Formula & Method & Remark & Result \\
\hline
IrO₂(101) (P4₂/mnm)/MgB₉N(101̄1) (R3̄m) contact & r2SCAN+rVV10 with HSE06 band edges & this method failed a lab check: a barrier's change between two metals on one substrate & n-SBH 1.48 eV; p-SBH 0.873 eV \\
Fm-3m Ag(111) on R-3m Ba3Nb2O8(0001) & r2SCAN+rVV10 & - & minimum atom–atom distance between film and substrate 3.16 Å; interface dipole (ID) 1.48 eV \\